DFT results

LAK with a full core hole on r2SCAN geometries predicts that an O atom (neighbours Ga at 1.85 Å (which has 5 O), Ga at 1.86 Å (4 O), Zn at 2.11 Å (5 O)) in amorphous InGaZnO4 (defect-free, quenched sample 3, 1 eV broadening, energy scale calibrated to ZnO's measured peak) (remark: such values missed their lab check; a learned potential made the glass) has an O K-edge XANES onset energy at σ = 0.25 Mb of 532.18 eV, an O K-edge absorption centroid position in the 528–548 eV window of 538.33 eV, an energy position of peak 1 of 2 in the O K-edge X-ray absorption near-edge structure of 534.5 eV and an O K-edge absorption peak energy (2nd of 2 peaks) of 537.1 eV.